Computed values

DFT-r2SCAN gives an O atom (neighbours Ga at 1.91 Å (which has 5 O), In at 2.11 Å (5 O), In at 2.15 Å (6 O); 2.41 Å from the defect) at an O vacancy (charge 0; the missing O was bonded to 1 In and 3 Ga; nearest metals Ga at 1.8 Å, Ga at 2.3 Å, Ga at 2.3 Å, In at 2.4 Å and Ga at 3.6 Å) in amorphous InGaZnO4 (remark: not checked against measurements; a learned potential made the glass; it may ionize in a larger cell; with the core hole its sign may differ) an initial-state chemical shift of the O 1s binding energy from its mean in the defect-free film of -0.24 eV and an initial-state ΔBE(O 1s) vs. the same atom without the defect of 0.38 eV.